Computed values

crystal  space group  case  functional  remark  result
rock-salt InSe  Fm-3m  V substituting for In, 12.5% V  BEEF-vdW  doubtful  density of states within about 0.4 eV of the Fermi level 0.405 states/eV per atom; net spin moment of the cell 2.268 μB
LiLa2RuO6  #12  cobalt on the ruthenium site (Co_Ru), site fraction 1/4  optB88-vdW  not the ground state; doubtful  calculated widest gap near the Fermi level 0.234 eV
HfZr5In4  #123  (110) surface plane, 8.8-Å-thick slab  WC  -  work function 3.6 eV
Ga2SeS  #164  sheet, 2-layer  r2SCAN+D3(BJ)  -  mean distance to the nearest neighbour 2.393 Å; height between the outermost atoms 12.66 Å; mean spacing of the layers 8.079 Å
Y2CdSe4  #141  phosphorus on the selenium site (P_Se), site fraction 1/16  HSE  doubtful  net spin moment of the cell 0.500 μB; largest spin moment on one atom 0.143 μB
TlO4Br  #62  cadmium on the thallium site (Cd_Tl), site fraction 1/4  TPSS  doubtful: it includes the strain energy of another functional's geometry  substitution energy 0.9 eV
SnMoSe3Te  #6  sheet, 1-layer  HSE  doubtful: it includes the strain energy of another functional's geometry  formation energy -0.2 eV per atom
Pt7Sn3  C2/m  -  r²SCAN  -  density of states within about 0.2 eV of the Fermi level 0.245 states/eV per atom
NaAg2AsO4  I-42m  -  HSE  -  calculated band gap 2.2 eV
BaO2F  R3m  neutral F interstitial, 32-atom cell  MS-B86bl  -  density of states within about 0.4 eV of the Fermi level 0.737 states/eV per atom
SrTcO3  #12  (100) surface plane, 18.2-Å-thick slab  HSE  -  calculated smallest direct gap 1.527 eV
FeGeO3 clinopyroxene  #15  (001) surface plane, 10.0-Å-thick slab  r2SCAN+rVV10  -  ionization energy 4.6 eV
Sr2YS3  #164  neutral xenon in an interstitial position (Xe_i), 24-atom supercell, elemental reference states  r2SCAN+SOC  doubtful: it includes the strain energy of another functional's geometry  formation energy 8.0 eV
Fe3Co2Pt3Ni4  #6  neutral vacant cobalt site (Va_Co) (next to 4 Fe, 5 Ni and 3 Pt), 24-atom supercell, elemental reference states  MACE-MPA-0 (machine-learned potential)  -  formation energy 1.5 eV
Zr4NiGa  #97  (100) surface plane, 6.7-Å-thick slab  r²SCAN  -  work function 3.2 eV
CdHg2Se2Te  #36  -  MACE-MPA-0 (machine-learned potential)  -  volume 33 Å³ per atom